DFT results

1. PtNi$_2$Cu$_3$ (P3m1): HISS DOS near E$_F$ (about ±0.2 eV) 0.269 states/eV per atom, near-E$_F$ spin polarization -14.41 %, maximum local spin moment 1.229 μ_B
2. Ta$_8$V (I4/mmm): optB88-vdW DOS near E$_F$ (about ±0.2 eV) 1.412 states/eV per atom
3. Mg2Y2Cu (Ibam): HSE12 DOS near E$_F$ (about ±0.2 eV) 0.512 states/eV per atom
4. TaPtSe$_3$Te (Cm), two-dimensional structure, 1 layer: rVV10 DOS near E$_F$ (about ±0.2 eV) 0.684 states/eV per atom
5. Hf$_2$NbTe$_6$ (C2/m): HSE06+D3(BJ) DOS near E$_F$ (about ±0.2 eV) 0.386 states/eV per atom
6. ScHf3C2S2 (P3m1), (11-20) surface, 6.7 Å film: r²SCAN DOS near E$_F$ (about ±0.2 eV) 0.471 states/eV per atom
7. TaNb$_{11}$(001) (Immm), 14.8 Å film: HSE DOS near E$_F$ (about ±0.2 eV) 0.765 states/eV per atom
8. ordered Hf$_{0.2}$Ti$_{0.8}$C(110) (I4/mmm), 6.6 Å film: r²SCAN+rVV10 DOS near E$_F$ (about ±0.2 eV) 0.180 states/eV per atom